formula & symmetry & case & method & remark & result \\
\hline
ion-pair process e⁻ + Mo(CO)2(N2) → [Mo(CO)2]⁻ + [N2]⁺ + e⁻ (gas phase) & - & - & CCSD(T)//ωB97X-D3(BJ) & not checked against measurements; some of this molecule's thresholds have a large triples correction & thermochemical threshold at 0 K 15.34 eV \\
amorphous Al2O3 with 7.2 OH per nm² & - & full inhibitor layer of isopropanol (bound by iPrOH + OH* → C3H7O* + H2O), 1.11 nm² cell, 3.6 molecules per nm² & r²SCAN+rVV10 & one patch of a glass that a learned potential made; the slab has a lower form & slab E_HOMO (vacuum level = 0) -5.92 eV; conduction band minimum of the slab relative to vacuum -1.99 eV \\
amorphous In-Ga oxide (In:Ga = 3:1) & - & O atom (bonded to 3 In and 1 Ga; 2.68 Å from the defect) at interstitial H (charge +1; as a hydroxyl; nearest metals In at 2.4 Å, Ga at 2.7 Å, In at 2.7 Å, In at 2.8 Å and In at 2.9 Å) & r2SCAN & not checked against measurements; a learned potential made the glass; without the cell's charged background, about 0.2 eV higher per unit of positive charge; with the core hole its sign may differ & initial-state O 1s core-level shift (CLS) from the mean O binding energy in the defect-free film 0.32 eV; defect-induced initial-state shift in the O 1s binding energy of the same atom 0.10 eV \\
cleavage of the Ge–O bond by HF in water for the GeF3-OGe(OH)3 cluster model of GeO2 & - & 3 further explicit waters, etchant at 1 mol/L, an alternative to the lowest path found, associative path & ωB97M-V/C-PCM//B3LYP-D4 & this method missed its lab check; rough, as a constrained structure stands in for a saddle & activation free energy at 25 °C (largest rise from the reactants or any earlier minimum) 35.5 kJ/mol \\
gaseous VO2Br & - & name: bromodioxovanadium & ωB97M-V//ωB97X-D3(BJ) & not checked against measurements; unsure, as CCSD(T) disagrees; the double hybrid and the other functionals disagree & E(neutral) − E(anion) at the anion's equilibrium geometry 3.57 eV \\
fourth transition state in the aqueous cleavage of the Si-N bond of Si(NH2)3-NHSi(NH2)3 (a cluster model of silicon nitride) by acid hydrolysis with H3O⁺ & - & 3 further explicit waters, etchant at 1 mol/L, associative path; at this point: 2 H transfers & B3LYP-D4/C-PCM & - & d(Si–N) for the bond to the leaving group 1.843 Å; abs(ν_imag) 782 cm⁻¹ \\
SiCl2SiCl3 adsorbed on Co/Si-terminated CoSi(100) & - & - & optB88-vdW//rev-vdW-DF2 & the same calculation in rev-vdW-DF2 missed its lab check; an adsorbate has partly split & E_f [HCl(g)/SiH4(g)/H2(g) reference] -6.19 eV \\
cleavage of the Al–O bond by H2O2 (O–O bond retained) in water for the AlF2(H2O)-OAl(OH)2(H2O) cluster model of Al2O3 & - & 3 further explicit waters, etchant at 1 mol/L, a path on which the metal first binds the new group & ωB97M-V/C-PCM//B3LYP-D4 & this method missed its lab check; includes the metal's uptake of water; the metal may hold too few waters; forms with a further bridge, which can be much lower, were left out & ΔG(separated reactants → reactant complex) at 25 °C -22.5 kJ/mol; first transition-state free energy referenced to the reactants at infinite separation (aluminum–oxygen bond formation, 25 °C) -15.6 kJ/mol; Gibbs energy change at 25 °C from the separated reactants to the first intermediate (bond uncleaved, metal bearing a new group other than water) -14.3 kJ/mol; ΔG‡ of TS2 (2 H transfers) measured from the separated reactants at 25 °C -0.5 kJ/mol; Gibbs free energy of the second intermediate (bond intact, new non-water ligand on the metal) relative to the separated reactants at 25 °C 1.9 kJ/mol; free energy of the third transition state (Al-O bond breaking) with respect to the isolated reactants at 25 °C 33.2 kJ/mol \\
the aqueous reaction HF + Si(OH)2(NH2)2 → NH3 + SiF(OH)2(NH2) & - & undissociated molecules at 1 mol/L in pure water, no explicit solvent & DLPNO-CCSD(T)/CBS//B3LYP-D4 plus ωB97M-V/SMD solvation & checked against only a few measurements; the continuum hydrates HF too weakly & change in Gibbs energy on reaction at 25 °C -85.8 kJ/mol \\
bare Co(0001) & - & ordered monolayer of the alcohol C4H10O (R-OH → RO* + ½ H2, R = butyl) & optB88-vdW on rev-vdW-DF2 geometries & not checked against measurements; a small difference, which magnifies errors & grafting energy per additional molecule between grafting densities of 3.81 and 4.76 nm⁻² (negative = favourable) -0.8 eV; grafting energy per additional molecule between grafting densities of 4.76 and 5.44 nm⁻² (negative = favourable) -0.6 eV \\
Al-doped polar orthorhombic HfO2 (Pca2₁) with Al on 6.25% of cation sites and charge-compensating vacancies on 1.56% of O sites & - & (001) film at 0% biaxial strain, one quasi-random Hf30Al2O63 cell, uniform polarization reversal through the tetragonal structure & HSE06 on r²SCAN+rVV10 geometries & not checked against measurements; the tetragonal structure is distorted & ferroelectric switching energy barrier 54.7 meV per formula unit \\
gas-phase reaction GaMe2(NHtBu) → GaMe2(NH2) + Me2C=CH2 & - & - & ωB97M-V//PBE0-D3(BJ) & not checked against measurements & enthalpy of activation, ΔH‡, at T = 298 K for one step 291.4 kJ/mol; ΔG^‡ for one step at 298 K, 1 bar 289 kJ/mol; ΔG^‡ for one step at 500 K, 1 bar 289 kJ/mol; ΔG^‡ for one step at 700 K, 1 bar 288 kJ/mol \\
M-phase (P21/c) ZrO2 (-101) film with 8 layers of metal ions and vacuum on both sides & - & with 1 H2O taken up on each face per 35 Å² cell & r²SCAN+rVV10 & not checked against measurements & (d_1,2 − d_bulk)/d_bulk for cation planes numbered from the surface (mean over both sides of the slab) -5.7 %; (d_2,3 − d_bulk)/d_bulk for cation planes numbered from the surface (mean over both sides of the slab) 3.8 %; (d_3,4 − d_bulk)/d_bulk for cation planes numbered from the surface (mean over both sides of the slab) 0.6 %; (d_4,5 − d_bulk)/d_bulk for cation planes numbered from the surface (mean over both sides of the slab) 0.1 % \\
MoSi2 & I4/mmm & C11b structure, under a constant hydrostatic pressure of 4 GPa, in tension along [001], other stresses relaxed, stress and strain counted from the hydrostatic state & r2SCAN & past the first instability in r2SCAN & shortest interatomic distance d(Mo–Si) at the highest stress for pairs that were neighbours before straining 2.61 Å; longest Mo-Si distance at maximum stress among pairs that are neighbours in the undeformed lattice 3.24 Å; d_min(Si–Si) at peak stress (neighbor pairs of the unstrained lattice) 2.84 Å; longest Si–Si bond length at peak stress (bonds as defined in the unstrained crystal) 2.85 Å \\
Al_Si substitutional defect at the coincidence-site-lattice interface of Si-terminated CoSi2(111) and Ru(0001) & - & one solute atom per 0.86 nm², matched at 7:13 surface cells, rotated by 5.2°, Ru strained by 2% and 2% & PBEsol & the same calculation in r2SCAN missed its lab check; an idealized interface, with no sites tried inside the Ru; the conductor would break within itself first & Rice-Wang change in cleavage work per impurity atom (negative when embrittling), impurity left on the Ru side of the cleaved interface 1.79 eV \\
gaseous Fe(acac)2 & - & name: bis(acetylacetonato)iron & PBE0-D3(BJ)//ωB97X-D3(BJ) & not checked against measurements & vertical ionization energy 7.02 eV; adiabatic ionisation energy 6.64 eV; adiabatic electron affinity 0.16 eV \\